DFT results

Within r²SCAN, YNi2Al2 (I4/mmm) is found to have a DOS at the Fermi level of 0.65 per eV per atom.

Within r²SCAN, 2H-AlP is found to have an electron occupation of the 3p subshell per aluminum atom of 1.7, an electron occupation of the 3p subshell per phosphorus atom of 4.0 and an occupied P 3p band centre relative to the VBM of -2.53 eV.

Within r²SCAN+U shifted to the HSE06 gap, SrMn3O6 (Cc) is found to have an index of refraction along b at a wavelength of 589 nm of 2.33, an index of refraction at 589 nm for light polarized 37° from the c-axis of 2.59 and a RI at 589 nm (vibration direction 34° from a) of 2.88.

Within r²SCAN, Ca2Pd4Zn5 (Fmmm) is found to have an average QTAIM charge of Ca of 1.43 e, an average QTAIM charge of Pd of -0.84 e and an average QTAIM charge of Zn of 0.10 e.